Relaxed structures from a DFT study of the recoil ejection of O from the surface of Ru(0001), with a quarter layer of O in hcp hollows (2×2)

They can include metastable forms, forms that only their symmetry keeps from distorting, and reference structures, such as a clean host or a free molecule. Many lattices were held, and may come from another functional. Learned potentials proposed many of the starting structures, and made any amorphous part.

A slab (4 O and 64 Ru atoms), relaxed in r2SCAN with the first 32 atoms held:
68
Lattice="10.788 0 0 -5.394 9.3427 0 0 0 21.5" pbc="T T F"
Ru 0 1.557 2
Ru 2.697 1.557 2
Ru 5.394 1.557 2
Ru 8.091 1.557 2
Ru -1.349 3.893 2
Ru 1.349 3.893 2
Ru 4.045 3.893 2
Ru 6.743 3.893 2
Ru -2.697 6.229 2
Ru 0 6.229 2
Ru 2.697 6.229 2
Ru 5.394 6.229 2
Ru -4.045 8.564 2
Ru -1.349 8.564 2
Ru 1.349 8.564 2
Ru 4.046 8.564 2
Ru 1.349 0.779 4.126
Ru 4.046 0.779 4.126
Ru 6.743 0.779 4.126
Ru 9.44 0.779 4.126
Ru 0 3.114 4.126
Ru 2.697 3.114 4.126
Ru 5.394 3.114 4.126
Ru 8.091 3.114 4.126
Ru -1.349 5.45 4.126
Ru 1.349 5.45 4.126
Ru 4.046 5.45 4.126
Ru 6.743 5.45 4.126
Ru -2.697 7.786 4.126
Ru 0 7.786 4.126
Ru 2.697 7.786 4.126
Ru 5.394 7.786 4.126
Ru 0.005 1.555 6.218
Ru 5.399 1.555 6.218
Ru -2.692 6.226 6.218
Ru 2.702 6.226 6.218
Ru 2.699 1.53 6.282
Ru 8.093 1.53 6.282
Ru -1.323 3.903 6.282
Ru 1.318 3.908 6.279
Ru 4.071 3.903 6.282
Ru 6.712 3.908 6.279
Ru 0.002 6.202 6.282
Ru 5.396 6.201 6.282
Ru -4.02 8.574 6.283
Ru -1.379 8.579 6.279
Ru 1.374 8.574 6.282
Ru 4.015 8.579 6.279
Ru 2.691 3.119 8.278
Ru 8.085 3.119 8.278
Ru -0.006 7.79 8.278
Ru 5.388 7.79 8.278
Ru 1.43 0.732 8.375
Ru 3.96 0.736 8.374
Ru 6.824 0.732 8.375
Ru 9.354 0.736 8.374
Ru -0.006 3.208 8.375
Ru 5.388 3.208 8.375
Ru -1.267 5.403 8.375
Ru 1.263 5.407 8.374
Ru 4.127 5.403 8.375
Ru 6.657 5.408 8.374
Ru -2.703 7.879 8.375
Ru 2.691 7.88 8.375
O -0.002 1.558 9.512
O 5.392 1.558 9.512
O -2.698 6.229 9.512
O 2.695 6.229 9.512
